Calculated properties

Crystal  Space group  System  Method  Remark  Ionization potential (IP) [eV]  lab value
CaF2  Fm-3m  (111) surface, 9.4 Å film  HSE06@PBE  -  9.84  CaF2 (Fm-3m): ionisation energy 11.96 eV (printed as work function, Fermi energy plus half the gap)
ZrTiSeS2O3  -  sheet  LDA  -  5.21  -
ilmenite-type ZnTiO3  R-3  (10-11) surface, 8.4 Å film  PBE  -  6.67  -
monoclinic Ga2SeS  Cm, no. 8  freestanding sheet, 2-layer stack  PBE+D3(BJ)  doubtful  5.48  -